WRu7 in P-6m2 | r2SCAN | compression modulus 336 GPa
Al₂Li₁₅N₂ in P3m1, #156 | r2SCAN | frequency of the lowest-lying optic mode at the zone centre 8 cm-1 | ω_max(Γ) without LO-TO splitting 833 cm-1
Sc3Au3SnGe2 in P3m1 | SCAN | net magnetization 0.00 Bohr magnetons per atom
ordered Ga₁.₅Al₀.₅O₃ in Pna2₁, #33 | r2SCAN | net magnetization 0.00 Bohr magnetons per atom
TiBeGeO₅ in Pnma, #62 | r2SCAN | net magnetization 0.00 Bohr magnetons per atom
VLiO₃ in C2/c, #15 | r2SCAN | ρ 2.73 g/cc | signed distance to the hull of all other phases (positive above) -7 meV per atom | cohesive energy per atom 5.48 eV per atom [lab value: density 3.0005 g/cm³ (monoclinic)]
AlMn₂Na₅F₁₂ in P-1, #2 | r2SCAN+U | modulus of rigidity 25 GPa | modulus of elasticity in tension 65 GPa
CrCuS₂ in P6₃mc, #186 | r2SCAN+rVV10, with HSE06's ε∞ | static εr 14.0